First-principles data

Q: What does GGA-PBEsol give for WAs2 [C2/m] (+3% uniaxial strain along [010], other dimensions held)?
A: The density of states N(E) averaged over approximately EF ± 0.2 eV is 0.413 states/eV per atom, the E_strained − E_unstrained is 10.96 meV per atom and the applied uniaxial stress (σ > 0 for tension) is 6.640 GPa.